DFT results

When a neutral Li vacancy in CsLiMgS2 in I-4m2 (25-atom cell) is calculated with r2SCAN+D4, the net spin moment of the cell is 1 μB and the largest spin moment on one atom is 0.149 μB.

We ran PBEsol on a neutral Fe-on-Ta antisite in TaMoFe4 in F-43m (24-atom cell) and found that its density of states within about 0.4 eV of the Fermi level is 1.332 states/eV per atom, its spin polarisation near the Fermi level is -1.82 %, its net spin moment of the cell is 18.32 μB and its largest spin moment on one atom is 2.037 μB.